HISS predicts that oxygen vacancy occupied by one hydrogen atom in amorphous InGaZnO₄ (quench rate 3 K/ps) (22 electron-trapping sites sampled, Fermi level at the CBM) (remark: a learned potential made the glass; not checked against measurements) has a percentage of sites favoring the +1 charge state energetically of 95 % and a percentage of sites favoring the -1 charge state energetically of 5 %.